[PBE] Si3CGe2 [P3m1], neutral Ge vacancy (site 1 of 4), 36-atom cell (remark: doubtful): net magnetic moment of the simulation cell (spin only) = 0.143 μB, largest local magnetic moment (spin contribution) = 0.007 μB
[r²SCAN] sulvanite-type copper niobium sulfide, Pb replacing Cu (Pb_{Cu}), 1-in-12 replacement: net magnetic moment of the simulation cell (spin only) = 1 μB, largest local magnetic moment (spin contribution) = 0.329 μB
[PBEsol] rutile manganese(II) fluoride [P4₂/mnm, no. 136], Ni replacing Mn (Ni_{Mn}), 1-in-8 replacement: net magnetic moment of the simulation cell (spin only) = 3 μB, largest local magnetic moment (spin contribution) = 4.415 μB
[PBE] rhombohedral Li₂TaSbO₆ [R3̄, no. 148], neutral Li-site vacancy (V_{Li}), calculated in a cell of 40 atoms: net magnetic moment of the simulation cell (spin only) = 0.999 μB, largest local magnetic moment (spin contribution) = 0.108 μB
[WC] indium phosphide, neutral P-site vacancy (V_{P}), calculated in a cell of 32 atoms (remark: doubtful): net magnetic moment of the simulation cell (spin only) = 0.333 μB, largest local magnetic moment (spin contribution) = 0.013 μB
[PBE] cristobalite-type germanium dioxide [P4₁2₁2, no. 92], Al replacing Ge (Al_{Ge}), 1-in-8 replacement: net magnetic moment of the simulation cell (spin only) = 1 μB, largest local magnetic moment (spin contribution) = 0.122 μB
[PBEsol] boron nitride, Sn replacing B (Sn_{B}) in a sheet, 1-in-16 replacement: net magnetic moment of the simulation cell (spin only) = 1 μB, largest local magnetic moment (spin contribution) = 0.281 μB
[PBE] hexagonal WVS₂Se₂ [P6̄m2, no. 187], Bi replacing Se (Bi_{Se}), 1-in-8 replacement (remark: doubtful): net magnetic moment of the simulation cell (spin only) = 1.064 μB
[r²SCAN] spinel zinc gallate [Fd3̄m, no. 227], neutral Ga-site vacancy (V_{Ga}), calculated in a cell of 28 atoms: net magnetic moment of the simulation cell (spin only) = 3 μB, largest local magnetic moment (spin contribution) = 0.401 μB
[PBE] CdO [F-43m], Ag substituting for Cd, 1 in 16: net magnetic moment of the simulation cell (spin only) = 1.074 μB, largest local magnetic moment (spin contribution) = 0.282 μB
[LDA] CaCl2-type titanium dioxide [Pnnm, no. 58], H replacing O (H_{O}), -1.5% equibiaxial strain parallel to (100), H doping level 6.25% (remark: doubtful): net magnetic moment of the simulation cell (spin only) = 0.000 μB, largest local magnetic moment (spin contribution) = 0.000 μB
[HSE06] β-indium monoselenide, neutral antisite In on the Se sublattice (In_{Se}), calculated in a cell of 32 atoms (remark: doubtful): net magnetic moment of the simulation cell (spin only) = 1 μB
[PBE] SnSi3O8 [Immm], neutral Si vacancy (4-fold site), 36-atom cell (remark: doubtful: the moment doesn't fit the electron count, so bands are partly filled on this k-mesh): net magnetic moment of the simulation cell (spin only) = 1.706 μB, largest local magnetic moment (spin contribution) = 0.400 μB
[PBE] monoclinic ordered Sc₀.₂₅Al₀.₇₅N [Cm, no. 8], Mg replacing Sc (Mg_{Sc}) (site 2 of 2), 1-in-4 replacement: net magnetic moment of the simulation cell (spin only) = 0.998 μB, largest local magnetic moment (spin contribution) = 0.172 μB
[PBEsol] KBr [Pm-3m], neutral H interstitial, 32-atom cell: net magnetic moment of the simulation cell (spin only) = 1 μB, largest local magnetic moment (spin contribution) = 0.503 μB
[LDA] PbCdBr4 [P2/m], neutral Cd vacancy, 24-atom cell (remark: doubtful: the moment doesn't fit the electron count, so bands are partly filled on this k-mesh): net magnetic moment of the simulation cell (spin only) = 1.11 μB, largest local magnetic moment (spin contribution) = 0.087 μB
[rVV10] hexagonal boron phosphide [P6₃/mmc, no. 194], neutral B-site vacancy (V_{B}), calculated in a cell of 48 atoms (remark: doubtful: the moment doesn't fit the electron count, so bands are partly filled on this k-mesh): net magnetic moment of the simulation cell (spin only) = 2.775 μB, largest local magnetic moment (spin contribution) = 0.190 μB
[r²SCAN] wurtzite silicon carbide, neutral Si-site vacancy (V_{Si}), calculated in a cell of 48 atoms (remark: doubtful: the cell isn't fully relaxed): net magnetic moment of the simulation cell (spin only) = 2 μB, largest local magnetic moment (spin contribution) = 0.275 μB
[r²SCAN] monoclinic InGa₂Al₃N₆ [Pm, no. 6], neutral Al-site vacancy (V_{Al}) (site 2 of 3), calculated in a cell of 24 atoms: net magnetic moment of the simulation cell (spin only) = 3 μB, largest local magnetic moment (spin contribution) = 0.595 μB
[LDA] trigonal Al₄TeSe₂S [P3m1, no. 156], I replacing Se (I_{Se}) (site 1 of 2), 1-in-8 replacement (remark: doubtful: the moment doesn't fit the electron count, so bands are partly filled on this k-mesh): net magnetic moment of the simulation cell (spin only) = 0.778 μB, largest local magnetic moment (spin contribution) = 0.155 μB
[PBE] CrF3 [R-3c], neutral F vacancy, 32-atom cell: net magnetic moment of the simulation cell (spin only) = 25 μB, largest local magnetic moment (spin contribution) = 2.658 μB
[HSE06] TiAl3O6 [R3], neutral Al vacancy (site 1 of 3), 40-atom cell: net magnetic moment of the simulation cell (spin only) = 1 μB, largest local magnetic moment (spin contribution) = 0.220 μB
[optB86b-vdW] trigonal ordered Sn₀.₂₅Si₀.₂₅Ge₀.₅ [P3m1, no. 156], In replacing Si (In_{Si}) (site 3 of 3), 1-in-9 replacement (remark: doubtful): net magnetic moment of the simulation cell (spin only) = 0.001 μB, largest local magnetic moment (spin contribution) = 0.000 μB
[PW91] In5AlN6 [P3m1], neutral In vacancy (site 1 of 5), 36-atom cell: net magnetic moment of the simulation cell (spin only) = 3 μB, largest local magnetic moment (spin contribution) = 0.752 μB
[r²SCAN] orthorhombic magnesium metavanadate [Amm2, no. 38], N replacing O (N_{O}) (1-fold site), 1-in-24 replacement: net magnetic moment of the simulation cell (spin only) = 1 μB, largest local magnetic moment (spin contribution) = 0.519 μB
[PBE] Ta3VO10 [Amm2], neutral Ta vacancy (site 3 of 3), 28-atom cell (remark: doubtful: the moment doesn't fit the electron count, so bands are partly filled on this k-mesh): net magnetic moment of the simulation cell (spin only) = 3.9 μB, largest local magnetic moment (spin contribution) = 0.839 μB
[PBEsol] monoclinic ordered Ga₀.₂Al₀.₈P [Cm, no. 8], neutral Al-site vacancy (V_{Al}) (site 3 of 4), calculated in a cell of 30 atoms (remark: doubtful: the moment doesn't fit the electron count, so bands are partly filled on this k-mesh): net magnetic moment of the simulation cell (spin only) = 1.371 μB, largest local magnetic moment (spin contribution) = 0.205 μB
[PBEsol] monoclinic HfSi₃O₈ [C2/m, no. 12], N replacing O (N_{O}) (site 1 of 3), x_N = 12.5%: net magnetic moment of the simulation cell (spin only) = 1 μB, largest local magnetic moment (spin contribution) = 0.617 μB
[LDA] In2AlN3 [P3m1], C substituting for N (site 1 of 6), 16.7% C (remark: doubtful): net magnetic moment of the simulation cell (spin only) = 0.318 μB, largest local magnetic moment (spin contribution) = 0.271 μB
[PBE+D4] CaF2 [I4/mmm], neutral Ca vacancy, under +1% of biaxial strain in the (001) plane, 24-atom cell: net magnetic moment of the simulation cell (spin only) = 2 μB, largest local magnetic moment (spin contribution) = 0.187 μB
[PBEsol] ordered GeS₀.₅Se₀.₅, neutral antisite Ge on the S sublattice (Ge_{S}) in a sheet, calculated in a cell of 36 atoms (remark: doubtful: the moment doesn't fit the electron count, so bands are partly filled on this k-mesh): net magnetic moment of the simulation cell (spin only) = 1.429 μB, largest local magnetic moment (spin contribution) = 0.095 μB
[r²SCAN] trigonal CdHgZnS₃ [P3m1, no. 156], Ag replacing Cd (Ag_{Cd}) (site 2 of 2), x_Ag = 16.7% (remark: doubtful): net magnetic moment of the simulation cell (spin only) = 0.327 μB, largest local magnetic moment (spin contribution) = 0.048 μB